| Compound | Space group | Case | Functional | Remark | Result | experiment |
|---|---|---|---|---|---|---|
| BaHfV2O8 | C2/m | (101) surface plane | r2SCAN | - | valence band maximum below the vacuum level 7.10 eV | - |
| VP2O7 | C2/c | - | r2SCAN+U | the magnetic order is undecided | magnetization M 0.00 μ_B/atom | - |
| RbScO2 | P63/mmc | - | G₀W₀@r2SCAN | - | one-shot GW band gap 6.00 eV | - |
| Lu6Y4Te15 | C2/m | - | r2SCAN+D4 | - | E_f -1.57 eV atom⁻¹ | - |
| Nb3Si2S6F6 | Cm | scheme: MBD-FI, parts: layers | HSE06+MBD-FI | - | HSE06+MBD-FI exfoliation energy 6.9 meV/Å² | - |
| AcAl2 | P6/mmm | elements: metals | r2SCAN | another defect is cheaper | lowest formation energy of an A_B + B_A antisite defect pair 4.43 eV | - |
| BaNb2O6 | P4 | H_i | derived from the study of a defect (r2SCAN, against HSE06's band edges), and from the study of self-trapping (r2SCAN, with the carrier's self-interaction removed) | - | hole-to-proton replacement energy -1.96 eV | - |
| Y4NiS3 | P2/c | - | r2SCAN | - | mean atomic volume 21.6 Å³/atom | - |
| Ti2InN | R-3m | - | r2SCAN | - | theoretical density 6.32 g/cm3; atomization energy per atom 5.22 eV atom⁻¹; total density of states (TDOS) at E_F 0.713 per eV per atom | Ti2InN (hexagonal, P63/mmc): density = 6.54 g/cm³ (X-ray density) |
| Cd2BeTe3 | Cc | - | HSE06 | - | computed energy gap 2.26 eV | - |
| chopinite Mg3(PO4)2 | P21/c | Au_i | r2SCAN, against HSE06's band edges | - | defect donor level below the conduction band edge 2.35 eV; defect acceptor level above the valence band edge 5.15 eV; ionization energy of the deepest defect level, measured from the nearer band edge 2.35 eV | - |
| Sr2Al3O6 | I-43m | - | r2SCAN | - | E_f -3.17 eV atom⁻¹ | - |
| LaDyAl2O6 | Pmn21 | - | SCAN | - | mean atomic volume 10.5 Å³/atom | - |
| Ba3OSe2 | P4/nmm | - | HSE06 | - | magnetization M 0.00 μ_B/atom | - |
| MnP-type ZrTe | Pnma | (111) surface plane | r2SCAN | - | surface energy 0.92 J/m2 | - |
| TlPa2O6 | P-3m1 | (0001) surface plane | r2SCAN+rVV10 | may be polar | surface energy 1.45 J/m2 | - |